tetragonal (P42/nmc) HfO2 doped with Mo on 6.25% of the cation sites and charge-compensating vacancies on 3.12% of the cation sites, fully relaxed Hf29Mo2O64 supercell, one special quasi-random structure by r2SCAN+rVV10 (remark: the tetragonal cell is distorted, and is tetragonal only on average) => volume/cation 33.21 Å³
tetragonal P4mm PbTiO3(001) ferroelectric capacitor with Pt(001) electrodes under short-circuit boundary conditions, 25 cation planes thick, ending in TiO2, fcc Pt strained to fit the film, abrupt single-domain model by TASK on r2SCAN+rVV10 geometries (remark: the same calculation in HSE06 missed its lab check) => electron Schottky barrier height with polarization pointing away from the interface 1.12 eV, electron Schottky barrier height with polarization pointing toward the interface 0.61 eV, Φp (P pointing away from the interface) 1.42 eV, hole injection barrier at the electrode to which the polarization points 1.94 eV
gas-phase abstraction pathway from AlH(CH3)2 + Cl to Al(CH3)2 + HCl by PW6B95-D3(BJ) on a saddle from the learned potential OrbMol-v2 (remark: not checked against measurements; DFT didn't confirm this saddle) => electronic energy of the doublet transition state relative to the separated reactants -97.3 kJ mol⁻¹
clean MgO(100) surface, Cl atom (bonded to Si, and to Mg of the surface; one of 4 alike) of intact adsorbed SiCl4, surface coverage 0.71 nm⁻² by HSE06 ΔSCF on r2SCAN+rVV10 geometries (remark: not checked against measurements; a bond of the surface opens) => Cl 2p3/2 core-level shift with respect to Si-bound Cl in gaseous SiCl4 -2.89 eV